{"formula": "C_Te–V_Te complex with the vacancy across the layer in free-standing monolayer 2H-MoTe2", "xc": "r2SCAN+rVV10", "remark": "a lower bound, as the guest's own compounds aren't counted; not checked against measurements", "formation energy of the neutral defect under Mo-rich conditions, with C from graphite [eV]": 2.95, "formation energy of the neutral defect under Te-rich conditions, with C from graphite [eV]": 3.61}
{"formula": "one Ni adatom on the Se-terminated face of free-standing Janus WSSe monolayer (2H phase)", "xc": "HSE06 hybrid DFT", "remark": "a hybrid suits the metal reservoir poorly; not checked against measurements", "E_form (neutral, fcc Ni reference) [eV]": 2.13}
{"formula": "freestanding 1T-HfSe2 monolayer with one Pt adatom", "xc": "rev-vdW-DF2", "remark": "not checked against measurements", "E_form (neutral, fcc Pt reference) [eV]": 1.19}
{"formula": "substitutional defect Ta_S in an unsupported 2H-MoS2 sheet one monolayer thick", "xc": "r2SCAN+rVV10", "remark": "a lower bound, as the guest's own compounds aren't counted; not checked against measurements", "formation energy of the neutral defect under Mo-rich conditions, with μ_Ta referenced to bcc Ta [eV]": 3.59, "formation energy of the neutral defect under S-rich conditions, with μ_Ta referenced to bcc Ta [eV]": 4.97}
{"formula": "silver on the nitrogen site in freestanding monolayer h-BN", "xc": "rev-vdW-DF2", "remark": "a lower bound, as the guest's own compounds aren't counted; not checked against measurements", "E_f (q = 0, B-rich, μ_Ag = μ(fcc Ag)) [eV]": 5.72, "E_f (q = 0, N-rich, μ_Ag = μ(fcc Ag)) [eV]": 8.27}
{"formula": "substitutional defect Sc_S in an unsupported 2H-WS2 sheet one monolayer thick", "xc": "r2SCAN+rVV10", "remark": "not checked against measurements", "neutral formation energy E_f⁰ (hcp Sc, α-S references) [eV]": 2.32}
{"formula": "Cl_ad on free-standing ML 2H-WTe2", "xc": "HSE06 hybrid DFT", "remark": "not checked against measurements", "zero-charge defect formation energy, Cl2 gas reservoir [eV]": 0.25}
{"formula": "S-substitutional Ti in freestanding ML 1T-HfS2", "xc": "r2SCAN+rVV10", "remark": "depends on the cell's size; the same atoms are lower as another defect; a lower bound, as the guest's own compounds aren't counted; not checked against measurements", "formation energy of the neutral defect (Hf-rich, Ti from hcp Ti) [eV]": 2.19, "formation energy of the neutral defect (S-rich, Ti from hcp Ti) [eV]": 4.79}